Calculated properties

| compound | case | functional | remark | ħω_eff, charge state q = +3, along the +3/+2 configuration coordinate [meV] | mean number of phonons emitted (Huang–Rhys factor) on relaxing in charge state +2 from the charge +3 geometry | ħω_eff, charge state q = +2, along the +3/+2 configuration coordinate [meV] |
|---|---|---|---|---|---|---|
| ferroelectric orthorhombic HfO$_{2}$ | nitrogen on the oxygen site, 3-coordinate O site, mean O–Hf bond length 2.10 Å, spin-only moments 0 μB (charge +3) and 1 μB (charge +2) | r²SCAN | it has rearranged away from the named sites; one vibration describes it poorly; such values missed their lab check | 64 | 110 | 33 |